DFT results

hexagonal gallium nitride, calcium–sulfur defect pair ($\mathrm{Ca_{Ga}}$–$\mathrm{S_{N}}$), charge +1, spin 1/2, about Cs symmetry, nucleus: Ga with 4 N at 1.92 to 1.95 Å, 1.95 Å from the atom with the most spin, mean of 2 alike
functional: PBEsol on HSE06 geometries
remark: the isotropic part lacks core polarization
A$_{iso}$(⁶⁹Ga): -58.8 MHz
Ga-69 dipolar hyperfine constant A$_{dip}$ (A∥ = A$_{iso}$ + 2A_dip): 2.24 MHz

β-Ga2O3 [C2/m], Tc on Ga's site, charge +2, spin 1, on the Ga site with 6 O at a mean 2.00 Å, about C1 symmetry, nucleus: Ga with 6 O at 1.91 to 2.16 Å, 3.14 Å from the atom with the most spin
functional: PBEsol on HSE06 geometries
remark: the isotropic part lacks core polarization
A$_{iso}$(⁶⁹Ga): 65.9 MHz
Ga-69 dipolar hyperfine constant A$_{dip}$ (A∥ = A$_{iso}$ + 2A_dip): 2.14 MHz